Computed values

| Compound | System | Theory | Remark | Relative change in interlayer spacing from the bulk value for cation layers 1 and 2 (layer 1 at the surface, mean of the two faces) [%] | Relative change in interlayer spacing from the bulk value for cation layers 2 and 3 (layer 1 at the surface, mean of the two faces) [%] | Relative change in interlayer spacing from the bulk value for cation layers 3 and 4 (layer 1 at the surface, mean of the two faces) [%] | Relative change in interlayer spacing from the bulk value for cation layers 4 and 5 (layer 1 at the surface, mean of the two faces) [%] |
|---|---|---|---|---|---|---|---|
| unsupported 8-cation-layer (110) slab cleaved from ferroelectric o-ZrO2 (Pca21) | bulk polarization along c, pristine surfaces | r2SCAN+rVV10 | this method missed its lab check | -17.2 | 8.0 | -5.6 | 3.5 |